DFT results

1. ThSi2-type YSi2(110) surface, 13.8 Å thin film: GGA-PBEsol work function Φ 3.93 eV [experiment: YSi2 (phase not stated): work function = 3.26 eV]
2. Y6AsN2S2 [C2/m], (110) surface, 5.3 Å film: r²SCAN work function Φ 2.98 eV
3. W5Mo(110) surface [C2/m], 12.0 Å thin film: r2SCAN+SOC work function Φ 4.11 eV
4. Ti3TaC2N2 [R-3m], (11-20) surface, 7.6 Å film: r2SCAN+SOC work function Φ 3.49 eV
5. LaPdIn2(001) surface [Cmcm], 14.9 Å thin film: GGA-PBEsol work function Φ 3.95 eV
6. IrRh2Pt [R-3m], (11-20) surface, 8.1 Å film: HSE work function Φ 4.79 eV
7. Hf2PtGa2(001) surface [C2/m], 8.6 Å thin film: HSE work function Φ 3.97 eV
8. EuCrO4 [I41/amd], (100) surface, 10.9 Å film: GGA-PBEsol work function Φ 4.70 eV
9. Au4Ag5In, (100)-oriented slab, ~7 Å thick, indexed on the ordered crystal's axes, outermost Ag replaced by Cu: HSE work function Φ 4.43 eV
10. Ta2NbW2Mo4(100) surface [C2/m], 12.8 Å thin film: GGA-PBEsol work function Φ 4.31 eV
11. Mg4GaSn, (101)-oriented slab, ~11 Å slab cut parallel to {111} of the cubic parent structure, with Cd occupying the outermost Mg sites: MS1 work function Φ 4.28 eV
12. CaIrB [C2/m], (100) surface, 3.5 Å film: GGA-PBEsol work function Φ 3.97 eV
13. SrCd2(110) surface [Imma], 8.5 Å thin film: r²SCAN work function Φ 3.04 eV
14. Sc3CoZn2 [P4/mmm], (110) surface, 9.0 Å film: r²SCAN work function Φ 3.83 eV
15. Pt2AgB(100) surface [P2_1/m], 11.2 Å thin film: r2SCAN+SOC work function Φ 5.07 eV
16. ZrPt5Zn4(110) surface [P4/mmm], 8.2 Å thin film: GGA-PBEsol work function Φ 4.54 eV